First-principles data

ilmenite O3SnZn(10-11), 8.7 Å thick layer / HISS / ionization energy: 8.6 eV
monoclinic PtSSe3Sn (space group Cm, #8), 2D sheet, 2-layer slab / DFT-LDA (remark: doubtful) / ionization energy: 5.9 eV
orthorhombic Ca2S4Si(001) (space group Fddd, #70), 11.2 Å thick layer / GGA-PBEsol / ionization energy: 6.1 eV
MgZn2Te3 (space group I-4m2), (100) surface, 6.5 Å film / GGA-PBEsol / ionization energy: 5.3 eV